Calculated properties

| Compound | Space group | System | Method | Remark | Result |
|---|---|---|---|---|---|
| indium monophosphide (InP) | - | Nb_In defect, charge q = 0, 2S = 2 | HSE06 (partly with r²SCAN force constants) + T-matrix and Boltzmann transport | the same calculation in r2SCAN missed its lab check; leaves out scattering by the defect's spin or reorientation; from a small supercell, whose images affect the defect strongly | defect concentration at which κ_latt(300 K) is 10% below its defect-free value 1.4e+19 per cm³; defect concentration at which κ_latt(300 K) is 50% below its defect-free value 2e+20 per cm³ |
| polar orthorhombic Hf0.5Zr0.5O2(001) thin film (space group Pca2_1) with nickel (001) top and bottom electrodes shorted together | - | 8 cation planes thick, ordered alloy, fcc Ni strained to fit the film, abrupt single-domain model, polarization counted from cubic fluorite, at the interface that the polarization points toward | r²SCAN+rVV10 | not checked against measurements | areal density of Zr(film)–Ni(electrode) contacts 20.8 per nm²; shortest Zr(film)–Ni(electrode) distance 2.56 Å; ⟨d⟩ of Zr(film)–Ni(electrode) contacts 3.13 Å |
| indium gallium zinc oxide (InGaZnO4) | No. 10 | V_O–Sn_In pair, In and O sites in an ordered cation arrangement, the In site with 6 O neighbours (mean distance 2.19 Å), the O site with 3 In + 1 Zn (mean distance 2.12 Å), net moment of 1 μB in charge state +2 and 0 μB in charge state +1 | HSE06 hybrid DFT | one charge is never the lowest (negative U); the pair isn't bound at some charges | mass-weighted atomic displacement between the relaxed +2 and +1 charge states 4.17 amu^½ Å; largest shift in atomic position between the relaxed +2 and +1 charge states 0.29 Å |
| bixbyite diindium trioxide | No. 206 | Al_In defect, In site with S6 symmetry, neutral charge state | HSE06 (partly with r²SCAN force constants) + T-matrix and Boltzmann transport | the same calculation in r2SCAN missed its lab check | 300 K lattice thermal conductivity at a defect density of 1E17 cm-3 12.8 W/mK; lattice thermal conductivity at 300 K for a defect concentration of 1 × 10¹⁸ cm⁻³ 12.7 W/mK; lattice thermal conductivity (LTC) with 1 × 10^19 defects/cm^3 at T = 300 K 12.7 W/mK; lattice thermal conductivity (LTC) with 1 × 10^20 defects/cm^3 at T = 300 K 12.1 W/mK; lattice thermal conductivity at 300 K for a defect concentration of 1 × 10²¹ cm⁻³ 9.30 W/mK |
| Sc(CH3CH(CH2)CH3)Br2 on Al/Sc-terminated Al3Sc(111) | - | - | optB88-vdW//rev-vdW-DF2 | the same calculation in rev-vdW-DF2 missed its lab check | energy of formation from Sc(s), HBr(g), CH4(g) and H2(g) -3.46 eV |
| diamond cubic Si | Fd-3m | Se on Si's site next to a vacancy of Si, net spin 1 μB at charge +1 and 2 μB at charge 0 | DD-r²SCAN + one-dimensional multiphonon theory with HSE06 coupling | the spin is unsure; the carrier changes its orbital on the way; from an extrapolated curve; such values missed their lab check badly, and real capture can be far faster | hole-capture cross section of the 0 charge state at 300 K, direct multiphonon process 2.9e-16 cm² |
| Al-terminated P63/mmc Al3Ir(0001) with a flat, clean surface | - | cut with its top layer 1.32 Å above the next (Al/Ir) layer, primitive surface cell | r2SCAN meta-GGA | not checked against measurements | electron interband reflection coefficient 0.01 |
| bare (0001)-oriented ruthenium surface | - | ordered monolayer of the alkyne C14H26 (R-C≡CH → RCC* + ½ H2, R = dodecyl), 4.54 molecules/nm², 2 per cell | BEEF-vdW on rev-vdW-DF2 geometries | this kind of calculation missed its lab check; such changes were mostly too negative | work function change upon coating -1.25 eV |
| 6-cation-layer free-standing (10-10) slab of hexagonal wurtzite ZnO (P63mc) | - | clean slab with optimized in-plane lattice vectors, areas as cleaved | one-shot HSE06 on r²SCAN+rVV10 orbitals and geometries | not checked against measurements; the k-mesh can miss a band edge | average ionization potential of the two surfaces 7.03 eV; electron affinity referenced to the mean vacuum level of the two surfaces 4.53 eV; calculated energy band gap (counting any surface states) 2.50 eV |
| amorphous AlN | - | one Ar atom | transition-state theory on PBE0-D3(BJ) on r²SCAN+rVV10 geometries | not checked against measurements; a learned potential made the glass; uncertain by an order of magnitude or more; a real film may be far more permeable; in some cells a lower path may be missing, or one of the path's saddles is unconfirmed, so the barrier may be too low | log10 of the permeability coefficient in mol/(m·s·Pa) at infinite dilution and 25 °C, median over 5 simulation cells -133.8; log10 of the permeability coefficient in mol/(m·s·Pa) at infinite dilution and 200 °C, median over 5 simulation cells -89.7; log10 of the permeability coefficient in mol/(m·s·Pa) at infinite dilution and 400 °C, median over 5 simulation cells -67.3 |
| bare (110) face of NiAl | - | C atom (in CO; bonded to O, and to Ni of the surface) of reacted COS (split into CO (on Ni) and S (on Al and Ni)), θ = 1.08 nm⁻² | r²SCAN+rVV10 | other products may be lower | internuclear distance of the carbon-oxygen bond 1.15 Å; C–Ni(surf) bond length 1.75 Å; vertical offset Δz from the highest non-H atom of the pre-adsorption surface 1.8 Å |
| Br⁻ + AsHBr⁺ ion-pair channel of gas-phase AsHBr2 under electron impact | - | - | PBE0-D3(BJ)//ωB97X-D3(BJ) | not checked against measurements | reaction threshold energy from thermochemistry at 0 K 8.17 eV |
| ordered Ga0.125Al0.875N | No. 8 | Y_Ga defect, alloy with an ordered atomic arrangement | r²SCAN with HSE06 band edges + a polaron self-interaction correction | such peaks were too low in GaN | luminescence band maximum for radiative capture of an electron by the defect with charge +1 4.13 eV |
| (CH3)3CN* → CH3C(CH2)(CH3)N* + H* on the Si-terminated Mo3Si(110) surface | - | - | optB88-vdW//rev-vdW-DF2 | not checked against measurements | reaction energy for separately adsorbed reactants and products 0.37 eV |
| stepped 4H-SiC(0001) surface with bilayer steps, H-terminated except at the reaction site | - | reaction CH3* + H* → CH4(g) (recombinative desorption) at two neighbouring atoms of a step's edge (C-CH3 and C-H), 2.62 nm² slab cell | RPBE//r²SCAN+rVV10 | r2SCAN+rVV10 missed its lab check on barriers; a higher saddle may lie on the way; a spin crossing wasn't calculated; the saddle covers only part of the step | forward reaction barrier, Ea,fwd 3.34 eV |
| the reaction MoO(OH)N* → MoO2N* + H* on β-Mo2N(001) | - | - | non-spin-polarized r²SCAN+rVV10//rev-vdW-DF2 | the same calculation in rev-vdW-DF2 missed its lab check; these minima needn't be the lowest | forward activation energy from the local minimum immediately preceding the transition state 1.018 eV; reverse barrier height measured from the first local minimum past the saddle point 0.716 eV |
| SiH(SiH3)2-Br + HF2⁻ (Si-Br cleavage in water, cluster model of halogen-etched Si) | - | 1 M etchant, 3 more waters treated explicitly, associative channel | PBE0-D3(BJ)/SMD//B3LYP-D4 | this method missed its lab check; in ωB97M-V/SMD it lies below a neighboring minimum, so is no barrier from that side | Gibbs energy of activation for TS1 measured from the separated reactants (Si-F formation and H transfer, 25 °C) 25.3 kJ/mol |
| hafnium(IV) oxide (HfO2) | No. 29 | diffusion of interstitial C, path: the lowest for long-range travel along one line, charge +4 | HSE06 hybrid DFT | a rival form or path lies close; not checked against measurements | lowest principal value of the migration dipole tensor, P_saddle − ⟨P_ground⟩ with the ground state averaged over its orientations (positive when it dilates the lattice) -11.5 eV; intermediate principal value of the saddle-point elastic dipole tensor relative to the orientation-averaged ground state (positive = expansive) -7.6 eV; ΔP_max, largest principal elastic dipole of the transition state after subtracting the orientation-averaged ground-state dipole (positive for dilatation of the crystal) 7.5 eV |
| NH3(ads) → NH2(ads) + H(ads) on NiSi(010) (Ni/Si termination, b < a < c) | - | - | rev-vdW-DF2 | - | nitrogen-hydrogen distance in the activated complex (bond being broken) 1.46 Å; imaginary frequency of the transition state (magnitude, rigid slab) 1256 cm⁻¹; Bader charge on the adsorbate in the transition state (net) -0.58 e; zero-point energy correction to the forward activation energy -0.19 eV |
| Li8Pb3 | R-3m | r2SCAN structure | LAK + Boltzmann transport with a constant mean free path | the same calculation in r2SCAN missed its lab check; so anisotropic that a polycrystal's value can lie far from the mean | apparent Hall density at T = 295 K based on the magnitude of the average RH 3.19 ×10²² cm⁻³; Hall mobility per nm of mean free path at 295 K 0.818 cm² V⁻¹ s⁻¹ |
| gas-phase reaction GaMe2(OCH2CF3) → GaMe2 + OCH2CF3 | - | - | a collision-limit estimate on ωB97M(2)//PBE0-D3(BJ) | not checked against measurements | upper-limit estimate of log10(k∞ / s⁻¹) at T = 200 °C -27.6; upper-limit estimate of log10(k∞ / s⁻¹) at T = 300 °C -19.3; upper-limit estimate of log10(k∞ / s⁻¹) at T = 400 °C -13.5 |
| the gas-phase ion-pair formation e⁻ + Ru(O2CH) → Ru⁺ + O2CH⁻ + e⁻ | - | - | PBE0-D3(BJ)//ωB97X-D3(BJ) | not checked against measurements; an atom's spin-orbit lowering may be too small | reaction threshold energy from thermochemistry at 0 K 7.53 eV |
| gas-phase dissociative ionization e⁻ + SnMeCl2 → SnCl2⁺ + CH3 + 2 e⁻ | - | - | ωB97M-V//ωB97X-D3(BJ) | not checked against measurements | reaction threshold energy from thermochemistry at 0 K 10.91 eV |
| adsorbate-free (100) surface of Si0.5Ge0.5 with p(2×2)-ordered tilted dimers | - | C atom (in C2H6Al; bonded to 3 H and Al) of reacted AlMe3 (split into C2H6Al (on Ge and Si) and CH3 (on Si)), θ = 0.82 nm⁻² | PBEsol ΔSCF on r²SCAN+rVV10 geometries | its lab check passed, but had no case like this; one random arrangement of the alloy; other products may be lower | C 1s core-level binding energy (CLBE, from the surface's pre-adsorption vacuum level, aligned to one measured peak) 288.74 eV |